Formula	Space group	Theory	Formation energy [eV per atom]	measured
Mn$_5$Sr$_5$O$_{13}$	P4/m	r²SCAN+U	-2.6	-
TiCu$_4$S$_4$	I$\bar{4}$2m	DFT-r2SCAN	-0.7	-
Cr2VTe4	C2/m	r²SCAN+rVV10	-0.5	-
Th2AlSi2	Immm	DFT-r2SCAN	-0.7	-
alpha-diboron trioxide	-	DFT-r2SCAN	-2.5	formation enthalpy = -1273.5 kJ/mol (hexagonal, 298 K)
Ti$_5$Te$_8$	C2/m	DFT-r2SCAN	-0.9	-
Ga$_2$Ba$_4$O$_7$	P2$_1$/c	r²SCAN+rVV10	-2.7	-
Sn$_4$IrLi	I4/mcm	DFT-r2SCAN	-0.3	-
Pd$_2$PrSi	Pnma	DFT-r2SCAN	-0.9	-
ZnTi$_2$Ge$_3$	Amm2	DFT-r2SCAN	-0.4	-
rock-salt TiC	Fm-3m	DFT-r2SCAN	-1.0	formation enthalpy = -0.956 eV/atom (298 K)
IrKP	Cmce	r²SCAN+rVV10	-0.6	-
LuBi2O4Br	P4/mmm	DFT-r2SCAN	-2.1	-
tetragonal double perovskite barium yttrium tantalate	-	DFT-r2SCAN	-3.5	-
Cs2KAsBr6	#225	DFT-r2SCAN	-1.4	-
Mn6RhPt	P4/mmm	DFT-r2SCAN	-0.4	-
AlNiCa$_2$O$_5$	Ima2	DFT-r2SCAN	-2.7	-
SnPbO$_4$	Cmmm	r²SCAN0	-1.4	-
V$_3$CAs	Cmcm	DFT-r2SCAN	-0.6	-
NaTeF5	Pbcm	r²SCAN+rVV10	-2.5	-
ZrGeSb	P4/nmm	DFT-r2SCAN	-0.6	-
GaAuI$_4$	I$\bar{4}$	optB86b-vdW	-0.3	-
Ta$_5$N$_6$	P6$_3$/mcm	DFT-r2SCAN	-1.3	-
monoclinic ferric niobate	P2/c	DFT-r2SCAN	-2.4	-